Task: estimate the hybrid DFT (HSE06) result for Si on C's site near the interface of nitrided SiO2 on the polar faces of 4H-SiC (3.1 Å into the 4H-SiC from interface 2, the C face, (000-1), of 4H-SiC against nitrided SiO2, at a site bonded to 4 Si) (remark: one site in one model; includes a wider rearrangement of the stack; not converged with the cell's size; a broken-symmetry spin state; this method missed its lab check).
Answer: effective electron correlation energy, U_eff, of the defect in charge state +3 0.07 eV and effective electron correlation energy, U_eff, of the defect in charge state +2 -0.19 eV